In4BSb5 in R-3m was studied in PET-MAD-S 1.6 (machine-learned potential) (remark: without LO-TO splitting), where its highest phonon wavenumber at q = 0 (without LO–TO splitting) equals 192 cm-1.

Within PET-OMAD-S (machine-learned potential), Y3Sc3Al2N8 in R3m (remark: without LO-TO splitting) is found to have a highest phonon wavenumber at q = 0 (without LO–TO splitting) of 661 cm-1.

Nb6FeSb2 in P-62m was studied in HSE06 (remark: without LO-TO splitting), where its highest phonon wavenumber at q = 0 (without LO–TO splitting) equals 257 cm-1.

Ag2ZnGeTe4 in I-42m was studied in PET-OMAD-S (machine-learned potential) (remark: without LO-TO splitting), where its highest phonon wavenumber at q = 0 (without LO–TO splitting) equals 213 cm-1.